KRuO3 (10-11) surface (R-3m), d_slab = 13.4 Å; PBEsol; surface energy 0.5 J m⁻²
PbTe (P63/mmc), (11-20) surface, 9.0 Å film; PBEsol; surface energy 0.3 J m⁻²